Calculated properties

rev-vdW-DF2 gives the sublimation WOCl4(s) → WOCl4(g) (chain structure, space group I4, 1 formula unit per primitive cell) (remark: this method missed its lab check on differences between like compounds; probably too high, as the crystal has no thermal expansion or disorder) a sublimation entropy at 298 K and 1 bar of 201 J/(mol K).
rev-vdW-DF2 predicts that the sublimation of 2 mol of solid AlCl3 to 1 mol of gaseous Al2Cl6 (layered solid with C2/m symmetry and 2 formula units per primitive unit cell) (remark: this method missed its lab check on differences between like compounds; probably too high, as the crystal has no thermal expansion or disorder) has a sublimation entropy at 298 K and 1 bar of 257 J/(mol K).
rev-vdW-DF2 predicts that solid Rh(C5Me5)(cod) (molecular solid in P21/c, primitive cell of 4 formula units, assumed to pack like the corresponding cobalt compound) (remark: this method missed its lab check on differences between like compounds; probably too high, as the crystal has no thermal expansion or disorder; a very soft mode may overstate the entropy and pressure) has a sublimation entropy at 298 K and 1 bar of 219 J/(mol K).
rev-vdW-DF2 predicts that solid Al(C5H7O3)3 (C5H7O3 has SMILES COC(=O)C=C(C)[O-]) (molecular solid crystallizing in P-1, primitive cell containing 2 formula units) (remark: this method missed its lab check on differences between like compounds; probably too high, as the crystal has no thermal expansion or disorder; a very soft mode may overstate the entropy and pressure) has a sublimation entropy at 298 K and 1 bar of 300 J/(mol K).
rev-vdW-DF2 predicts that solid C8H20Sb2 (SMILES C[CH2][Sb]([CH2]C)[Sb]([CH2]C)[CH2]C) (molecular solid crystallizing in P-1, primitive cell containing 2 formula units) (remark: this method missed its lab check on differences between like compounds; probably too high, as the crystal has no thermal expansion or disorder; the crystal's bond lengths may be wrong, to judge by measurements) has a sublimation entropy at 298 K and 1 bar of 232 J/(mol K).
rev-vdW-DF2 gives crystalline BF3 (molecular solid crystallizing in P-1, primitive cell containing 8 formula units) (remark: this method missed its lab check on differences between like compounds; probably too high, as the crystal has no thermal expansion or disorder) a sublimation entropy at 298 K and 1 bar of 137 J/(mol K).
rev-vdW-DF2 predicts that the sublimation Mg2(dmamp)2(acac)2(s) → Mg2(dmamp)2(acac)2(g) (molecular solid, space group: P-1, formula units per primitive cell: 1) (remark: this method missed its lab check on differences between like compounds; probably too high, as the crystal has no thermal expansion or disorder) has a sublimation entropy at 298 K and 1 bar of 285 J/(mol K).
rev-vdW-DF2 gives solid Hf(C5H5)2(CH3Se)2 (CH3Se has SMILES C[Se-]) (crystalline molecular solid of P41212 symmetry, 4 formula units per primitive unit cell) (remark: this method missed its lab check on differences between like compounds; probably too high, as the crystal has no thermal expansion or disorder) a sublimation entropy at 298 K and 1 bar of 208 J/(mol K).